At the HSE06 on r²SCAN geometries level, an O atom (bonded to 2 In, 1 Ga and 1 Zn; to 1 In, 1 Ga and 1 Zn without the defect; 2.73 Å from the defect) at an O vacancy (charge +2; the missing O was bonded to 2 In and 1 Ga; nearest metals In at 2.2 Å, Ga at 2.3 Å, Zn at 2.8 Å and In at 3.3 Å) in a-InGaZnO₄ at a low density of 4.75 g/cm³ (remark: such values missed their lab check; a learned potential made the glass; includes a lasting rearrangement of the glass) shows a ¹⁷O quadrupole coupling constant (C_Q) of 3.69 MHz.